hybrid DFT (HSE06) gives monoclinic Lu4Hf2O7N2 (C2/m) a calculated Eg (direct) of 4.59 eV.

hybrid DFT (HSE06) predicts that orthorhombic Cs4O(CO3) (Cmc2_1) has a calculated Eg (direct) of 2.65 eV.